Computed values

Task: estimate the r²SCAN result for cubic YRhPtIn [No. 216].
Answer: density of states at the Fermi level with spin-orbit coupling 0.66 per eV per atom

Q: What does r2SCAN+rVV10 give for monoclinic La4BiSbS2 [No. 10]?
A: The density of states at the Fermi level with spin-orbit coupling is 0.48 per eV per atom.

Task: estimate the r²SCAN result for tetragonal WFeAl [No. 107].
Answer: density of states at the Fermi level with spin-orbit coupling 0.44 per eV per atom and cohesive energy with SOC 5.30 eV atom⁻¹

Task: estimate the r²SCAN result for Hf2MoIr [P4/mmm].
Answer: density of states at the Fermi level with spin-orbit coupling 0.67 per eV per atom

Task: estimate the r²SCAN result for ScPtSi3 [P2/m].
Answer: density of states at the Fermi level with spin-orbit coupling 0.25 per eV per atom and cohesive energy with SOC 5.31 eV atom⁻¹

Q: What does r²SCAN give for Ta4GaSiC2 [P-6m2]?
A: The density of states at the Fermi level with spin-orbit coupling is 0.31 per eV per atom.

Q: What does r²SCAN give for tetragonal MnCoSn4 [No. 87]?
A: The density of states at the Fermi level with spin-orbit coupling is 0.23 per eV per atom.

Task: estimate the r2SCAN+rVV10 result for trigonal HfTiCBr2 [No. 156].
Answer: density of states at the Fermi level with spin-orbit coupling 0.19 per eV per atom